Relaxed structures from a DFT study of one CO molecule in amorphous As2Se3

They can include metastable forms, forms that only their symmetry keeps from distorting, and reference structures, such as a clean host or a free molecule. Many lattices were held, and may come from another functional. Learned potentials proposed many of the starting structures, and made any amorphous part.

A cell of the film with one added CO (42 As, 1 C, 1 O and 63 Se atoms), relaxed in r2SCAN+rVV10:
107
Lattice="14.5359 -0.3876 0.4641 -0.3827 14.5631 0.4318 0.491 0.4593 14.5734" pbc="T T T"
Se 4.621 6.007 0.435
As 1.146 10.066 0.555
Se 1.152 1.66 0.706
As 2.215 14.319 0.77
As 7.169 1.067 1.232
Se 1.243 7.738 1.252
Se 8.735 12.848 1.584
As 6.447 11.999 1.743
Se 11.272 6.638 1.811
Se 5.847 2.915 2.051
As 5.786 8.687 2.191
As 12.679 8.568 2.319
Se 2.618 11.015 2.284
As 12.895 4.894 2.358
As 9.188 3.67 2.459
Se 1.908 4.825 2.492
Se 10.836 10.163 2.514
Se 7.652 7.187 2.579
As 4.232 5.506 2.747
As 12.674 11.808 2.737
Se 5.393 13.937 2.724
As 2.087 2.381 2.782
Se 8.7 1.379 3.075
Se 11.437 3.212 3.287
Se 4.065 7.775 3.623
Se 6.326 10.55 3.681
Se 11.831 13.817 3.717
Se 0.086 2.284 4.115
As 1.255 11.207 4.254
Se 13.359 8.391 4.624
Se 1.775 13.529 4.69
As 7.044 6.501 4.815
Se 8.858 4.988 5.28
As 11.397 7.183 5.383
As 1.207 3.898 5.537
Se 9.317 11.509 5.472
Se 8.087 8.457 5.798
Se 2.732 10.204 5.932
Se 6.75 14.016 5.9
Se 10.425 0.26 6.027
Se 12.514 5.102 5.953
Se 3.084 2.414 6.145
As 12.242 13.795 6.115
As 4.808 12.548 6.212
Se 1.184 7.037 6.38
As 11.502 11.431 6.471
Se 4.546 5.971 6.94
Se 10.663 2.349 7.048
As 1.328 13.556 7.058
As 8.047 12.524 7.243
Se 8.41 5.273 7.569
Se 11.197 8.02 7.644
Se 6.105 11.045 7.598
Se 14.031 9.649 7.819
As 1.604 11.188 7.794
As 13.764 5.597 7.941
As 8.802 7.673 7.938
Se 14.508 3.289 8.037
Se 3.546 13.648 8.006
Se 5.602 2.18 8.142
As 2.575 6.532 8.238
As 3.332 3.054 8.451
As 5.744 7.292 8.582
Se 11.173 11.971 8.799
Se 3.693 8.627 8.898
Se 1.787 1.335 9.43
Se 7.821 14.593 9.404
As 10.529 2.088 9.496
Se 11.402 4.37 9.659
As 12.718 10.231 9.708
As 8.457 10.714 9.864
Se 5.544 5.422 10.074
As 6.748 1.571 10.187
Se 8.529 3.209 10.263
Se 0.252 4.909 10.789
As 1.642 9.092 10.987
Se 14.173 11.736 10.975
As 7.563 12.832 10.99
Se 6.589 9.602 11.106
As 0.957 2.675 11.363
Se 8.761 6.584 11.613
Se 10.023 9.944 11.55
As 3.856 1.097 11.668
Se 2.877 11.081 11.735
Se 3.171 3.438 11.858
As 12.431 4.423 11.875
Se 12.307 12.904 11.862
Se 2.87 7.385 12.098
As 6.462 6.141 12.169
Se 12.152 2.122 12.501
Se 9.209 13.776 12.492
As 8.239 8.715 12.64
C 5.224 13.124 12.723
Se 6.646 3.873 12.931
Se 14.406 8.574 13.191
Se 1.645 14.463 13.179
O 5.782 12.52 13.518
As 1.071 7.149 13.734
Se 5.082 1.095 13.833
Se 3.614 10.329 13.789
As 11.964 11.641 13.924
As 9.443 12.006 14.121
Se 10.011 3.972 14.649
As 4.958 3.988 14.667
Se 13.704 4.165 14.829
As 11.926 2.529 14.912
Se 12.966 13.418 15.195

A cell of the film (42 As and 63 Se atoms), relaxed in r2SCAN+rVV10:
105
Lattice="14.5359 -0.3876 0.4641 -0.3827 14.5631 0.4318 0.491 0.4593 14.5734" pbc="T T T"
Se 4.588 5.948 0.418
As 11.507 2.164 0.5
As 1.609 10.433 0.495
Se 1.327 1.659 0.678
As 2.332 14.246 0.835
As 7.276 1.132 1.216
Se 1.537 8.103 1.176
Se 8.744 12.939 1.403
As 6.487 12.051 1.505
Se 11.371 6.756 1.65
Se 5.888 2.914 2.078
As 5.903 8.588 2.082
As 12.724 8.676 2.33
Se 3.065 11.109 2.345
As 12.937 5.037 2.356
As 9.213 3.767 2.519
Se 1.902 4.866 2.543
Se 10.835 10.209 2.502
Se 7.675 7.016 2.596
Se 5.51 13.959 2.649
As 12.588 11.923 2.731
As 2.144 2.408 2.801
As 4.231 5.497 2.761
Se 8.784 1.446 3.081
Se 11.474 3.397 3.366
Se 6.635 10.51 3.389
Se 4.158 7.792 3.578
Se 11.577 13.84 3.713
As 1.306 10.854 3.978
Se 0.108 2.199 4.055
Se 0.713 13.162 4.492
Se 13.341 8.294 4.631
As 6.988 6.459 4.857
As 11.351 7.141 5.383
As 0.994 4.001 5.453
Se 8.761 4.939 5.465
Se 8.047 8.459 5.728
Se 9.271 11.455 5.693
As 4.906 12.51 5.829
Se 2.725 10.262 5.853
Se 3.105 2.868 6.014
Se 6.778 14.052 5.985
Se 10.296 0.167 6.128
Se 12.448 5.075 6.063
As 12.15 13.853 6.07
Se 1.125 6.988 6.481
As 11.526 11.478 6.515
As 1.196 13.544 6.797
Se 4.543 6.028 7.031
Se 10.567 2.291 7.061
Se 3.508 14.064 7.067
As 7.928 12.501 7.432
Se 5.94 11.066 7.516
Se 11.177 8.079 7.599
Se 8.336 5.414 7.726
As 1.645 11.305 7.712
As 8.776 7.825 7.916
Se 14.108 9.721 7.87
Se 14.425 3.239 8.021
Se 5.503 2.369 8.119
As 13.702 5.55 8.05
As 2.554 6.538 8.328
As 3.189 3.116 8.417
As 5.705 7.355 8.694
Se 11.271 12.062 8.83
Se 3.626 8.68 8.906
Se 1.758 1.225 9.167
As 10.507 1.902 9.451
Se 11.323 4.143 9.791
As 12.782 10.36 9.758
Se 6.447 14.065 9.774
Se 5.48 5.492 10.201
As 7.781 10.848 10.18
As 6.336 1.666 10.259
Se 8.446 2.896 10.305
Se 0.349 4.656 10.8
Se 14.3 11.889 10.928
As 1.761 9.46 11.003
As 1.001 2.356 11.216
Se 9.807 10.086 11.28
Se 8.864 6.543 11.534
Se 6.399 9.307 11.489
Se 3.265 11.335 11.579
As 3.894 0.707 11.674
As 7.041 12.773 11.709
Se 3.228 3.058 11.792
Se 12.515 13.127 11.825
As 12.541 4.261 11.921
Se 2.771 7.611 12.1
As 6.581 6.134 12.23
Se 9.13 13.827 12.252
Se 12.199 2.035 12.698
As 8.428 8.638 12.666
Se 6.769 3.86 12.96
Se 14.579 9.206 13.269
Se 1.638 14.251 13.35
Se 5.232 0.701 13.711
Se 4.067 10.72 13.659
As 1 7.625 13.782
As 12.03 11.83 13.82
As 9.505 12.139 13.924
As 5.049 3.971 14.669
Se 10.115 4.102 14.724
Se 13.817 4.206 14.914
Se 12.88 13.58 15.212

A cell of the film with one added CO (42 As, 1 C, 1 O and 63 Se atoms), relaxed in r2SCAN+rVV10:
107
Lattice="14.635 -0.0197 0.0833 -0.0248 14.6683 -0.4297 0.09 -0.4382 14.8518" pbc="T T T"
Se 5.592 11.786 -0.266
As 2.028 4.816 -0.104
As 10.579 9.531 0.069
Se 4.053 5.987 0.545
Se 2.55 13.711 0.495
As 3.358 11.438 0.571
Se 11.94 11.434 0.575
Se 13.757 9.948 0.829
Se 7.497 0.438 1.085
As 6.997 10.477 1.238
As 9.144 13.418 1.263
As 10.354 1.855 1.792
Se 12.714 6.473 1.769
As 10.319 6.582 1.966
Se 12.444 3.042 2.096
Se 6.073 3.399 2.231
Se 0.99 7.856 2.266
Se 0.389 1.096 2.414
Se 10.142 8.975 2.389
As 13.348 8.588 2.797
Se 7.98 12.015 2.84
As 2.001 14.17 2.787
Se 0.622 12.171 2.903
Se 10.498 -0.03 3.33
As 7.107 1.457 3.262
Se 6.872 7.218 3.261
Se 2.831 3.168 3.494
Se 5.291 -0.094 3.632
As 2.196 9.248 3.861
As 4.885 4.241 4.169
Se 10.237 5.738 4.219
Se 14.349 4.776 4.415
As 12.603 3.118 4.487
As 13.849 0.954 4.591
As 7.827 5.549 4.711
Se 12.437 11.941 4.763
As 7.624 8.85 4.907
Se 3.111 7.298 4.959
As 0.147 12.076 5.249
As 4.118 0.886 5.489
As 1.574 3.817 5.496
Se 0.639 9.709 5.637
Se 5.685 10.035 5.65
Se 5.7 2.717 5.888
Se 11.118 8.706 6.072
Se 0.691 1.705 6.245
Se 9.335 11.824 6.192
Se 8.362 0.565 6.52
As 9.648 2.658 6.484
Se 4.905 13.729 6.48
Se 7.816 7.101 6.587
As 3.986 8.666 6.749
As 11.507 10.974 6.769
As 11.935 0.043 7.012
As 12.451 5.521 7.516
As 9.705 13.854 7.497
As 12.701 7.95 7.729
Se 8.418 4.095 8.015
Se 5.196 6.954 7.964
Se 11.314 2.127 8.114
Se 0.113 5.278 8.197
Se 3.44 13.562 8.314
Se 13.343 13.902 8.336
As 3.637 4.307 8.376
As 6.799 2.42 8.723
Se 5.557 10.927 8.878
As 7.523 9.537 9.13
Se 3.179 6.499 9.28
Se 11.421 6.71 9.333
As 7.23 13.858 9.349
Se 2.226 2.675 9.538
As 14.565 3.333 9.711
As 9.212 11.267 9.827
Se 5.491 4.083 9.919
As 4.977 0.232 10.104
As 11.701 13.815 10.139
Se 1.813 9.652 10.157
Se 8.033 1.374 10.51
As 12.508 10.332 10.582
Se 7.677 6.483 10.992
As 0.391 7.813 10.976
Se 4.911 11.296 11.114
O 1.081 0.012 11.218
Se 6.767 8.659 11.22
Se 10.279 9.729 11.307
Se 8.055 12.765 11.335
Se 12.345 1.211 11.634
Se 12.905 12.433 11.685
As 3.491 9.425 11.843
Se 10.116 4.567 11.943
Se 14.464 4.185 12.011
C 1.016 -0.246 12.327
As 2.064 4.99 12.277
Se 4.522 -0.132 12.421
Se 13.43 9.039 12.371
As 4.09 2.23 12.637
As 9.098 6.551 12.905
Se 1.511 7.238 13.026
As 10.407 1.385 13.069
Se 2.276 10.92 13.314
As 5.607 5.208 13.454
Se 6.221 2.893 13.562
Se 11.066 3.567 13.864
Se 8.591 10.137 14.223
Se 2.709 2.067 14.606
Se 7.549 5.917 14.671
Se 11.444 0.155 14.847

A cell of the film with one added CO (42 As, 1 C, 1 O and 63 Se atoms), relaxed in r2SCAN+rVV10:
107
Lattice="14.635 -0.0197 0.0833 -0.0248 14.6683 -0.4297 0.09 -0.4382 14.8518" pbc="T T T"
Se 5.585 11.793 -0.227
As 2.024 4.82 -0.085
As 10.572 9.542 0.103
Se 2.531 13.692 0.523
Se 4.053 5.988 0.556
As 3.349 11.423 0.596
Se 11.936 11.444 0.602
Se 13.748 9.951 0.854
Se 7.5 0.441 1.106
As 6.989 10.486 1.277
As 9.146 13.422 1.296
As 10.352 1.859 1.82
Se 12.706 6.482 1.811
As 10.31 6.6 1.997
Se 12.446 3.043 2.115
Se 6.063 3.399 2.249
Se 0.982 7.866 2.3
Se 0.387 1.087 2.443
Se 10.143 8.993 2.427
As 13.34 8.6 2.83
As 1.992 14.155 2.816
Se 7.975 12.027 2.875
Se 0.605 12.164 2.943
As 7.097 1.457 3.282
Se 6.867 7.226 3.278
Se 10.496 -0.022 3.363
Se 2.82 3.173 3.515
Se 5.279 -0.094 3.643
As 2.186 9.257 3.897
As 4.878 4.244 4.188
Se 10.224 5.738 4.243
Se 14.339 4.781 4.445
As 12.599 3.118 4.506
As 13.848 0.955 4.622
As 7.813 5.554 4.732
Se 12.433 11.946 4.81
As 7.619 8.855 4.928
Se 3.107 7.304 4.983
As 0.144 12.076 5.292
As 4.104 0.886 5.499
As 1.568 3.824 5.519
Se 0.633 9.709 5.679
Se 5.681 10.039 5.673
Se 5.686 2.714 5.905
Se 11.111 8.711 6.116
Se 9.331 11.827 6.229
Se 0.689 1.713 6.274
Se 8.351 0.567 6.542
As 9.634 2.661 6.499
Se 4.888 13.727 6.494
Se 7.806 7.106 6.608
As 3.983 8.668 6.774
As 11.501 10.978 6.814
As 11.928 0.051 7.041
As 9.696 13.865 7.525
As 12.435 5.524 7.554
As 12.698 7.952 7.768
Se 8.405 4.1 8.03
Se 5.19 6.953 7.986
Se 11.3 2.14 8.132
Se 0.098 5.268 8.228
Se 3.427 13.559 8.331
As 3.62 4.306 8.391
Se 13.329 13.917 8.375
As 6.786 2.425 8.739
Se 5.553 10.932 8.902
As 7.522 9.545 9.156
Se 3.161 6.501 9.287
Se 11.416 6.717 9.373
As 7.217 13.863 9.368
Se 2.217 2.678 9.565
As 14.551 3.324 9.744
Se 5.478 4.088 9.933
As 9.204 11.279 9.858
As 4.961 0.233 10.117
Se 1.801 9.657 10.178
As 11.679 13.815 10.17
Se 8.016 1.381 10.528
As 12.501 10.35 10.618
Se 7.676 6.487 11.009
As 0.377 7.82 10.999
Se 4.903 11.294 11.139
Se 6.768 8.663 11.245
O 0.993 0.167 11.316
Se 10.272 9.748 11.345
Se 8.039 12.777 11.359
Se 12.286 1.228 11.646
Se 12.901 12.453 11.72
As 3.484 9.419 11.859
Se 14.453 4.181 12.041
Se 10.112 4.563 11.961
As 2.052 4.991 12.296
C 1.009 -0.249 12.377
Se 4.494 -0.134 12.431
Se 13.423 9.048 12.4
As 4.077 2.231 12.655
As 9.097 6.548 12.921
Se 1.5 7.24 13.046
As 10.366 1.385 13.105
Se 2.274 10.912 13.335
As 5.609 5.2 13.467
Se 6.212 2.882 13.579
Se 11.048 3.564 13.888
Se 8.58 10.141 14.26
Se 2.7 2.069 14.627
Se 7.551 5.904 14.686
Se 11.426 0.154 14.87

A cell of the film with one added CO (42 As, 1 C, 1 O and 63 Se atoms), relaxed in r2SCAN+rVV10:
107
Lattice="14.635 -0.0197 0.0833 -0.0248 14.6683 -0.4297 0.09 -0.4382 14.8518" pbc="T T T"
As 10.496 9.664 0.039
Se 5.574 12.189 0.001
Se 3.999 5.535 0.497
Se 11.939 11.512 0.536
Se 2.314 13.596 0.482
As 3.349 11.426 0.578
Se 13.725 9.992 0.75
Se 7.661 0.538 1.064
As 9.328 13.557 1.267
As 7.016 10.785 1.378
As 10.455 2.045 1.743
Se 12.711 6.555 1.834
As 10.303 6.691 1.883
Se 12.585 3.136 2.11
Se 6.21 3.374 2.333
Se 0.969 7.936 2.302
Se 10.112 9.068 2.368
Se 0.355 1.061 2.489
As 13.332 8.712 2.773
As 1.921 14.068 2.799
Se 8.178 12.244 2.924
Se 0.493 12.117 2.989
Se 6.815 7.191 3.123
Se 10.655 0.183 3.293
As 7.114 1.336 3.293
Se 5.183 -0.101 3.419
Se 2.855 3.109 3.471
As 2.128 9.284 3.961
Se 10.155 5.701 4.075
As 4.895 4.164 4.209
Se 14.446 4.802 4.382
As 12.663 3.181 4.497
As 7.756 5.538 4.602
As 13.848 0.983 4.684
As 7.547 8.84 4.774
Se 12.338 11.977 4.846
Se 3.047 7.3 4.992
As 0.051 12.06 5.343
As 4.088 0.762 5.385
As 1.652 3.827 5.476
Se 5.637 10.012 5.594
Se 0.534 9.688 5.729
Se 5.645 2.581 5.889
Se 11.009 8.741 6.037
Se 0.721 1.763 6.296
Se 4.982 13.618 6.315
Se 9.242 11.829 6.379
As 9.636 2.663 6.536
Se 7.774 7.127 6.472
Se 8.385 0.553 6.554
As 3.993 8.641 6.765
As 11.429 10.963 6.833
As 11.892 0.043 7.072
As 12.557 5.546 7.214
As 9.68 13.889 7.621
As 12.517 7.93 7.733
Se 5.25 6.936 7.931
Se 8.328 4.071 8.02
Se 0.18 5.472 8.053
Se 3.515 13.451 8.144
Se 11.3 2.145 8.176
As 3.683 4.32 8.378
Se 13.346 13.891 8.355
As 6.766 2.377 8.774
Se 5.676 10.825 8.909
Se 11.229 6.396 9.044
As 7.678 9.501 9.217
Se 3.226 6.508 9.28
Se 2.167 2.713 9.451
As 14.546 3.499 9.51
As 7.17 13.866 9.455
Se 5.485 4.058 9.969
As 9.24 11.328 9.958
As 4.837 0.161 10.069
Se 1.826 9.689 10.102
As 11.826 13.969 10.256
Se 8.012 1.379 10.568
As 12.55 10.433 10.61
As 0.423 7.84 10.929
Se 4.97 11.245 11.122
Se 7.872 6.433 11.219
Se 6.872 8.585 11.277
Se 10.356 9.824 11.433
Se 8.001 12.787 11.438
Se 12.739 1.309 11.673
Se 13.069 12.518 11.704
Se 3.774 14.281 11.718
Se 14.406 4.374 11.788
As 3.524 9.382 11.752
As 2.033 4.996 12.204
Se 13.476 9.065 12.338
Se 10.74 5.254 12.358
As 3.617 1.991 12.548
As 10.745 1.76 12.978
Se 1.539 7.247 12.985
Se 2.344 10.859 13.276
As 8.91 6.49 13.373
As 5.642 4.559 13.5
Se 5.738 2.183 13.671
Se 11.514 3.803 14.028
O 5.915 7.828 14.281
Se 8.524 10.372 14.3
Se 2.068 1.914 14.385
C 4.893 8.315 14.41
As 1.926 4.288 14.64
Se 7.719 4.79 14.68
Se 11.494 0.338 14.767

A cell of the film with one added CO (42 As, 1 C, 1 O and 63 Se atoms), relaxed in r2SCAN+rVV10:
107
Lattice="14.635 -0.0197 0.0833 -0.0248 14.6683 -0.4297 0.09 -0.4382 14.8518" pbc="T T T"
O 14.261 13.346 -0.249
As 1.976 4.845 -0.068
As 10.617 9.403 0.042
Se 11.889 11.348 0.534
Se 4.038 5.97 0.554
As 3.419 11.457 0.621
Se 3.035 13.848 0.662
Se 13.761 9.932 0.853
Se 7.391 0.427 1.113
As 7.052 10.297 1.204
As 9.029 13.376 1.206
Se 12.714 6.408 1.675
As 10.311 1.795 1.756
As 10.33 6.487 1.975
Se 12.444 2.907 2.066
Se 0.993 7.822 2.213
Se 6.026 3.414 2.256
Se 10.159 8.882 2.362
Se 0.573 1.145 2.493
As 13.334 8.499 2.764
Se 7.909 11.927 2.78
Se 0.701 12.194 2.779
Se 10.394 14.55 2.834
As 2.13 14.166 2.865
As 7.15 1.518 3.278
Se 6.923 7.184 3.271
Se 2.872 3.221 3.555
Se 5.435 -0.094 3.829
As 2.194 9.223 3.805
As 4.918 4.312 4.223
Se 10.304 5.726 4.259
Se 14.308 4.737 4.372
As 12.613 3.025 4.457
As 13.958 0.926 4.616
Se 12.451 11.984 4.639
As 7.886 5.529 4.731
Se 3.088 7.28 4.93
As 7.626 8.831 4.927
As 0.165 12.088 5.113
As 1.55 3.877 5.512
Se 0.61 9.716 5.544
As 4.177 0.963 5.574
Se 5.666 9.998 5.651
Se 5.753 2.816 5.951
Se 11.079 8.777 5.999
Se 9.353 11.919 6.105
Se 0.711 1.764 6.307
Se 8.378 0.66 6.528
Se 4.907 13.765 6.525
As 9.64 2.762 6.577
Se 7.819 7.08 6.604
As 3.953 8.637 6.734
As 11.521 11.046 6.662
As 11.92 0.134 6.976
As 12.413 5.564 7.454
As 9.714 13.908 7.474
As 12.645 7.996 7.662
Se 5.141 6.918 7.963
Se 11.328 2.172 8.164
Se 8.407 4.141 8.158
Se 0.065 5.363 8.184
Se 13.373 13.952 8.243
Se 3.422 13.561 8.346
As 3.56 4.244 8.438
As 6.777 2.445 8.779
Se 5.539 10.926 8.874
As 7.506 9.536 9.109
Se 3.124 6.475 9.267
Se 11.346 6.757 9.251
As 7.209 13.876 9.375
Se 2.088 2.695 9.644
As 14.459 3.461 9.752
As 9.207 11.269 9.776
Se 5.423 4.073 9.973
As 4.934 0.227 10.135
As 11.761 13.863 10.064
Se 1.888 9.665 10.203
As 12.524 10.299 10.488
Se 8.001 1.383 10.562
Se 7.66 6.479 10.985
As 0.435 7.85 11.009
Se 4.957 11.315 11.127
Se 6.763 8.662 11.207
Se 10.296 9.743 11.253
Se 8.095 12.759 11.32
Se 12.985 12.419 11.52
Se 12.491 1.176 11.658
Se 10.117 4.551 11.93
As 3.529 9.47 11.928
Se 14.37 4.368 12.029
As 2.01 5.041 12.325
Se 13.443 9.098 12.343
Se 4.285 -0.148 12.398
As 3.976 2.232 12.647
As 9.073 6.516 12.904
As 10.47 1.377 12.98
Se 1.525 7.3 13.08
Se 2.316 10.986 13.378
As 5.581 5.136 13.465
Se 6.12 2.805 13.611
Se 11.053 3.544 13.86
C 0.15 13.785 13.908
Se 8.638 10.008 14.187
Se 5.698 11.037 14.473
Se 2.566 2.082 14.593
Se 7.535 5.837 14.665
Se 11.35 0.083 14.797

A cell of the film with one added CO (42 As, 1 C, 1 O and 63 Se atoms), relaxed in r2SCAN+rVV10:
107
Lattice="14.635 -0.0197 0.0833 -0.0248 14.6683 -0.4297 0.09 -0.4382 14.8518" pbc="T T T"
Se 5.628 11.869 -0.314
As 10.577 9.491 -0.05
Se 2.594 13.818 0.377
Se 4.041 5.933 0.484
As 3.415 11.563 0.606
Se 11.964 11.292 0.807
Se 7.501 0.32 1.065
As 7.045 10.452 1.089
Se 13.668 9.737 1.214
As 9.182 13.339 1.274
As 10.29 1.782 1.72
As 10.262 6.233 1.974
Se 9.701 8.645 2.04
Se 12.284 3.131 2.079
Se 0.283 1.198 2.235
Se 6.067 3.301 2.168
Se 12.614 6.487 2.361
As 2.022 14.423 2.631
Se 7.997 11.897 2.806
Se 0.747 12.373 2.942
As 7.121 1.383 3.224
As 12.685 8.77 3.225
Se 5.329 14.459 3.229
Se 10.5 -0.039 3.329
Se 2.816 3.056 3.39
Se 6.648 7.31 3.432
As 4.854 4.151 4.083
As 1.817 9.463 4.247
Se 10.032 5.851 4.332
Se 0.023 7.905 4.287
As 13.747 0.837 4.386
As 12.52 3.006 4.466
Se 14.312 4.597 4.46
As 7.643 5.603 4.813
Se 12.73 11.737 4.756
As 7.678 8.881 4.974
Se 3.157 7.609 5.057
As 0.303 12.559 5.303
As 1.565 3.584 5.428
As 4.153 0.816 5.472
Se 5.711 2.677 5.827
Se 5.858 10.179 5.797
Se 0.66 1.461 6.058
Se 9.549 11.846 6.141
Se 1.496 10.716 6.313
As 9.671 2.638 6.398
Se 11.135 8.736 6.376
Se 8.431 0.523 6.505
Se 4.965 13.686 6.463
Se 7.839 7.145 6.686
As 11.702 11.027 6.832
As 4.119 8.83 6.878
As 12.03 0.095 6.989
As 9.818 13.858 7.478
As 12.502 5.534 7.611
As 12.89 7.942 7.837
Se 8.455 4.08 7.937
Se 11.373 2.18 8.024
Se 5.254 6.978 7.983
Se 0.187 5.175 8.131
As 3.692 4.295 8.265
Se 3.531 13.49 8.322
Se 13.486 14.008 8.3
As 6.838 2.404 8.66
Se 5.715 10.993 8.968
Se 3.188 6.454 9.228
As 7.658 9.552 9.151
Se 2.303 2.562 9.334
As 7.332 13.864 9.314
Se 11.682 6.734 9.526
As 14.652 3.216 9.616
Se 5.515 4.06 9.839
As 9.391 11.27 9.798
As 5.053 0.2 10.07
As 11.859 13.794 10.101
Se 2.18 9.657 10.177
Se 8.09 1.406 10.457
As 12.763 10.42 10.604
Se 7.699 6.446 10.885
As 0.614 7.912 10.936
Se 6.898 8.657 11.227
Se 10.517 9.83 11.335
Se 5.251 11.279 11.275
Se 8.264 12.819 11.283
Se 12.317 1.232 11.584
Se 13.206 12.545 11.634
Se 14.585 4.036 11.91
Se 9.998 4.426 11.909
As 3.719 9.461 11.996
As 2.155 4.916 12.171
Se 4.467 -0.173 12.351
Se 13.743 9.196 12.393
As 4.078 2.198 12.569
As 9.08 6.48 12.815
Se 1.712 7.188 12.938
As 10.359 1.166 12.996
As 5.588 5.167 13.393
Se 2.311 10.853 13.384
Se 6.216 2.852 13.504
O 13.084 6.255 13.623
Se 10.817 3.369 13.863
C 12.053 6.139 14.091
Se 8.681 10.273 14.112
Se 2.694 2.029 14.531
As 2.111 4.342 14.645
Se 7.486 6.001 14.595
Se 11.444 0.049 14.829

A cell of the film with one added CO (42 As, 1 C, 1 O and 63 Se atoms), relaxed in r2SCAN+rVV10:
107
Lattice="14.635 -0.0197 0.0833 -0.0248 14.6683 -0.4297 0.09 -0.4382 14.8518" pbc="T T T"
Se 5.513 12.027 -0.276
As 10.44 9.57 -0.064
Se 4.065 5.742 0.322
Se 2.36 13.749 0.34
As 3.317 11.564 0.61
Se 11.827 11.401 0.737
Se 7.47 0.353 1.011
Se 13.598 9.89 1.022
As 6.923 10.558 1.077
C 1.394 8.044 1.225
As 9.146 13.381 1.232
O 2.43 8.46 1.457
As 10.245 1.844 1.643
As 10.175 6.384 1.829
Se 12.243 3.172 2.033
Se 9.566 8.756 2.037
Se 6.008 3.283 2.14
Se 12.542 6.619 2.051
Se 0.154 1.168 2.226
As 1.898 14.395 2.609
Se 7.964 11.958 2.781
As 12.658 8.859 3.028
Se 0.638 12.349 3.003
Se 5.209 14.443 3.112
As 7.035 1.346 3.189
Se 10.448 0.041 3.269
Se 2.734 3.017 3.315
Se 6.51 7.264 3.369
As 4.759 4.107 4.042
Se 9.959 5.819 4.161
Se 14.262 4.64 4.326
Se 14.545 7.953 4.286
As 13.645 0.878 4.399
As 12.451 3.073 4.418
As 1.718 9.522 4.389
As 7.576 5.561 4.7
Se 12.6 11.786 4.753
As 7.535 8.832 4.919
Se 2.94 7.592 5.201
As 1.496 3.633 5.339
As 4.045 0.751 5.393
As 0.161 12.591 5.355
Se 5.587 2.615 5.785
Se 5.734 10.119 5.794
Se 0.569 1.541 6.041
Se 11.048 8.689 6.152
Se 9.412 11.776 6.154
As 9.612 2.561 6.361
Se 1.252 10.721 6.447
Se 4.889 13.614 6.359
Se 8.364 0.451 6.455
Se 7.759 7.079 6.6
As 11.576 10.947 6.779
As 11.937 0.016 6.977
As 4.022 8.805 6.962
As 12.478 5.511 7.433
As 9.719 13.796 7.47
As 12.823 7.922 7.599
Se 8.349 4 7.861
Se 11.289 2.111 8.012
Se 0.165 5.218 7.995
Se 5.193 6.931 7.975
Se 3.463 13.4 8.221
As 3.622 4.266 8.283
Se 13.393 13.901 8.274
As 6.763 2.309 8.601
Se 5.638 10.893 9.001
As 7.587 9.466 9.161
Se 3.193 6.406 9.32
Se 11.638 6.735 9.325
As 7.229 13.78 9.283
Se 2.191 2.567 9.35
As 14.55 3.284 9.507
Se 5.476 3.983 9.804
As 9.297 11.206 9.804
As 4.934 0.102 10.022
As 11.806 13.737 10.12
Se 2.068 9.65 10.189
Se 8.04 1.316 10.376
As 12.634 10.293 10.568
As 0.533 7.831 10.84
Se 7.773 6.365 10.914
Se 6.843 8.533 11.234
Se 10.398 9.742 11.334
Se 5.197 11.173 11.317
Se 8.161 12.773 11.266
Se 12.463 1.145 11.566
Se 13.134 12.407 11.604
Se 14.424 4.171 11.789
Se 10.307 4.585 11.882
As 3.613 9.376 11.992
As 2.054 4.848 12.091
Se 4.204 -0.354 12.245
Se 13.583 8.98 12.324
As 3.916 2.029 12.498
As 9.077 6.413 12.897
Se 1.6 7.108 12.859
As 10.496 1.361 12.954
As 5.635 4.865 13.284
Se 2.206 10.75 13.402
Se 6.074 2.513 13.461
Se 11.193 3.517 13.784
Se 8.536 10.328 14.079
Se 2.491 1.921 14.435
As 2.053 4.26 14.561
Se 7.547 5.521 14.568
Se 11.409 0.091 14.773
